When In3AgSr2 [Cm, no. 8] is calculated with r²SCAN, the bulk modulus B is 42 GPa.

We ran r2SCAN+rVV10 on Sc3SbTe3 [P2_1/m, no. 11] and found that its bulk modulus B is 47 GPa.

We ran r²SCAN on SrMgCrP2O8 [P-1, no. 2] and found that its bulk modulus B is 90 GPa.

When SnZnF4 [Cmc2_1, no. 36] is calculated with r2SCAN+rVV10, the bulk modulus B is 49 GPa.

We ran r²SCAN on Mo2PrSi2C [P4/mmm, no. 123] and found that its bulk modulus B is 178 GPa.

We ran r2SCAN+rVV10 on Hg5Pb [Pmmn] and found that its bulk modulus B is 40 GPa.

We ran r2SCAN+U on Co3O5B [Pbam, no. 55] and found that its bulk modulus B is 189 GPa.

When CsTl4Sb2 [Cmmm] is calculated with r2SCAN+rVV10, the bulk modulus B is 27 GPa.